When the Mg-Mg pair (Mg_Hf–Mg_Hf) in hafnium dioxide (HfO2) (Pca21) (charge -1, spin 1/2, about C1 symmetry, nucleus: Hf with 7 O at 2.04 to 2.30 Å, 2.3 Å from the atom with the most spin) is calculated with DD-PBE0 on HSE06 geometries (remark: this charge is never the stable one; the electron may be partly the host's own; the isotropic part lacks core polarization), the ¹⁷⁷Hf Fermi contact hyperfine interaction is -6.34 MHz and the ¹⁷⁷Hf anisotropic hyperfine parameter b (A∥ = a + 2b) is -0.42 MHz.
We ran r²SCAN+rVV10 on Pca2₁ Hf0.5Zr0.5O2 with 3.12% Ba on cation sites, compensated by vacancies on 1.56% of O sites ((111) thin film, in-plane biaxial strain +2%, one Zr16Hf15BaO63 quasirandom supercell, homogeneous ferroelectric switching along the Pbcm path in which O²⁻ penetrates the cation planes) and found that its mean anion travel with respect to the cation sublattice is 0.730 Å and its effective charge of an anion over its travel is -2.04 e.